Simulation summary

DFT-r2SCAN predicts that a fluorine atom occupying a carbon lattice site neighboring a vacancy on the carbon sublattice (F_C–V_C) in 4H-silicon carbide (polytype 4H, defect charge +3, on two C sites with C–Si distances of 1.89 Å (×4) and 1.88–1.90 Å (×4), respectively) (remark: such values missed their lab check) has an initial-state C 1s binding-energy shift from the perfect crystal (one atom 4.4 Å from the defect's centre, the higher in value of 2 sorts there) of 1.33 eV and an initial-state C 1s binding-energy shift from the perfect crystal (one atom 4.6 Å from the defect's centre) of 1.09 eV.